First-principles data

At the ωB97X-D3(BJ) level, the transition state of the gas-phase ligand exchange Ir(acac)(CO)2 + AlH(CH3)2 → IrH(CO)2 + Al(acac)(CH3)2 (singlet path, step 2 of 2; acac: acetylacetonate) shows an imag. freq. (abs. value) of 76 cm^-1, a length of the additional Ir-Al bond between the two reactants of 2.61 angstrom, a MBO(Ir–Al) for the additional bond between reactants 1 and 2 of 0.41 and a Hirshfeld charge of the first reactant fragment of 0.09 e.
At the RPBE level, Hf at the [11̄0] Σ19 (116) symmetric tilt grain boundary in bcc Mo (0.61 nm² per solute atom) (remark: only its sign in r2SCAN was checked against measurements) shows a solute-induced change in the work of separation per solute atom in the Rice-Wang model, solute staying where cleavage leaves it (negative = embrittling) of 0.70 eV.